Computed values

[PBE+U] Ba3CoV2O9 (space group P-3m1): net spin moment = 0.20 μB/atom
[r²SCAN] ordered AlAs0.5Sb0.5 (space group #160), -1.6% biaxial strain in the (0001) plane: electron effective mass m* = 0.13 m_0
[PBEsol] CoNiGe2Si2 (space group R-3m), +2.25% shear strain between [1-100] and [0001]: ⟨d_NN⟩ = 2.343 Å, d_min(Ge–first shell) = 2.328 Å, longest Ge–neighbour distance in the first coordination sphere = 2.403 Å
[PBEsol] Cs2AgSbBr6 double perovskite (space group Fm-3m), -2% biaxial strain in the (001) plane: cell volume per atom = 33.2 Å³ per atom
[PBEsol] KCrAs2S7 (space group C2), +2.4% biaxial strain in the (001) plane, other dimensions held: electron effective mass m* = 0.36 m_0
[LDA] AlGa5N6 (space group #157), +2% uniaxial strain along [11-20], other dimensions held: electron effective mass m* = 0.18 m_0
[SevenNet-0 (machine-learned potential)] TiNbRu2 (space group Fm-3m), at 10 GPa (remark: without LO-TO splitting): highest Γ-point phonon frequency = 192 cm^-1
[revPBE] O8TiV3 (space group #10), -2.25% biaxial strain in the (001) plane, other dimensions held: DOS near E_F (about ±0.4 eV) = 0.398 states/eV per atom, near-E_F spin polarization = 86.20 %, highest spin magnetic moment among all atomic sites = 1.099 Bohr magnetons
[PBE+U] Ba3MoO9V2 (space group #1): unit-cell parameter a = 5.790 Å, b lattice parameter = 5.799 Å, unit-cell edge length c = 14.24 Å
[revTPSS] Mo2NbW (space group #10), -2% biaxial strain in the (001) plane: DOS near E_F (about ±0.2 eV) = 0.463 states/eV per atom, avg. Fermi velocity v_F = 7.457 10⁵ m/s, E_strain = 18.04 meV per atom, direction-averaged in-plane stress σ_ip (positive for tension) = -9.063 GPa
[PET-OMat-S (machine-learned potential)] GaHf6Sn (space group #187): lowest zone-centre optic mode frequency (negative when imaginary) = 50.58 cm^-1
[SevenNet-0 (machine-learned potential)] Fe6NiPt (space group #123) (remark: doubtful: it relaxed to a cell whose proportions differ from the given one's by over 8%): cell volume per atom = 12.3 Å³ per atom